DFT results

tetragonal yttrium tetraboride (#127), Sr at the Y position (SrY), substituted fraction x = 1/8
functional: DFT-PBEsol
density of states N(E) averaged over approximately EF ± 0.4 eV: 0.124 states/eV per atom

tetragonal FeMnSi2 (#123), neutral Mn-on-Si antisite (MnSi), 32-atom supercell
functional: DFT-r2SCAN
average outward movement of the atoms coordinating the defect site: 0.039 Å
greatest distance moved by any host atom: 0.081 Å

monoclinic ordered ZrS1.5Se0.5 (#12), two-dimensional structure, 1 monolayer
functional: rVV10
energy of cleavage: 0.3 J/m²

rhombohedral Hg2NaKBr6 (#148)
functional: HISS
theoretical largest energy gap near the Fermi level: 3.673 eV
theoretical energy of the lowest unoccupied state relative to the highest occupied state: 3.673 eV

(010) monoclinic SnAgAu4 surface (#12), film thickness 13.2 Å
functional: DFT-HSE06
remark: doubtful: it includes the strain energy of another functional's geometry
specific surface energy: 0.9 J/m²

orthorhombic BiSc2LaO6 (#25)
functional: DFT-HSE06
theoretical largest energy gap near the Fermi level: 4.384 eV
theoretical energy of the lowest unoccupied state relative to the highest occupied state: 4.384 eV

monoclinic Hg2MgS3 (#8)
functional: optB88-vdW
remark: doubtful: it includes the strain energy of another functional's geometry
ΔEf: -0.7 eV per atom

trigonal PtSn4S10 (#164)
functional: rVV10
theoretical largest energy gap near the Fermi level: 0.547 eV
theoretical energy of the lowest unoccupied state relative to the highest occupied state: 0.547 eV

tetragonal PtCaBa (#129)
functional: DFT-PBEsol
bulk modulus B: 38 GPa

monoclinic NbBa2N3 (#15), neutral N monovacancy (VN) (site 4 of 4), 24-atom supercell, referenced to the pure elements
functional: MACE-MPA-0 (machine-learned potential)
energy of formation: 2.9 eV

rhombohedral ordered Mg0.375Cd0.625S (#160), neutral Mg monovacancy (VMg) (site 2 of 3), 48-atom supercell, referenced to the pure elements
functional: DFT-PBEsol
energy of formation: 5.9 eV

BaTiO3 (C2/m), (001) surface, 18.1 Å film
functional: DFT-HSE06
VBM depth below vacuum: 7.0 eV

monoclinic Mo2Zn3O9 (#11), Cu at the Zn position (CuZn) (site 3 of 3), substituted fraction x = 1/6
functional: DFT (LDA)
net magnetic moment of the simulation cell (spin only): 1 μB
maximum spin magnetic moment on a single atom: 0.617 μB

TaSn3S4Se4 (P2/m), neutral Se vacancy (next to 3 Sn), 24-atom cell
functional: r2SCAN+D3(BJ)
average outward movement of the atoms coordinating the defect site: -0.038 Å
greatest distance moved by any host atom: 0.323 Å

Y2ScGe2 (P4/mbm), (100) surface, 3.6 Å film
functional: DFT-r2SCAN
specific surface energy: 1.6 J/m²

trigonal Sn3AuCa3Ge2 (#157), Sc at the Ca position (ScCa), substituted fraction x = 1/9
functional: DFT-r2SCAN
density of states N(E) averaged over approximately EF ± 0.4 eV: 0.376 states/eV per atom

monoclinic Zn5Cd3S2Te6 (#8), neutral interstitial O (O_i), 32-atom supercell, referenced to the pure elements
functional: DFT-r2SCAN
energy of formation: -0.6 eV

trigonal ordered Mg0.625Zn0.375O (#156)
functional: DFT-r2SCAN
length of lattice vector a: 3.471 Å
unit-cell edge length c: 17.02 Å

monoclinic Pd4Rh (#12)
functional: SevenNet-0 (machine-learned potential)
cell volume per atom: 15 Å³ per atom

triclinic Al4Zn4Ag3 (#2), neutral Ag monovacancy (VAg) (next to 2 Ag, 5 Al and 5 Zn), 33-atom supercell, referenced to the pure elements
functional: BEEF-vdW
remark: doubtful: it includes the strain energy of another functional's geometry
energy of formation: 0.3 eV

tetragonal AlMo14W (#123)
functional: r2SCAN+SOC
density of states N(E) averaged over approximately EF ± 0.4 eV: 0.542 states/eV per atom

monoclinic ZnHg2Cd3Se6 (#6), Al at the Hg position (AlHg) (site 2 of 2), substituted fraction x = 1/4
functional: DFT-r2SCAN
length of lattice vector a: 7.402 Å
unit-cell parameter b: 4.293 Å
unit-cell edge length c: 10.49 Å
mean dopant-site bond length (CN = 4): 2.438 Å
per-atom volume change ΔV/V0: -0.642 %

CaGa2O4 (Fd-3m), Na substituting for Ca, 1 in 4
functional: DFT-r2SCAN
length of lattice vector a: 8.670 Å
mean dopant-site bond length (CN = 4): 2.164 Å
per-atom volume change ΔV/V0: -0.638 %

C15 Cr2Ti, Mo at the Ti position (MoTi), substituted fraction x = 1/8
functional: MS0
density of states N(E) averaged over approximately EF ± 0.4 eV: 0.611 states/eV per atom